Crystal; Symmetry; Method; Result
Tl2Ag2SiS4; Ibam; r²SCAN; "ρ 6.03 g/cm3; energy above the convex hull of competing phases -9 meV per atom; cohesion energy 3.46 eV per atom"
YBrF; P4/nmm; r²SCAN+rVV10; "ρ 5.21 g/cm3; energy above the convex hull of competing phases 309 meV per atom; cohesion energy 4.93 eV per atom; Fermi-level density of states 0.36 per eV per atom"